* HfZrTi₂Ge₄Si₄ (space group No. 5): WC (remark: doubtful: it includes the strain energy of another functional's geometry) ΔE_mix vs. C2 HfTiGe₂Si₂ and C2 ZrTiGe₂Si₂ -0.060 meV/atom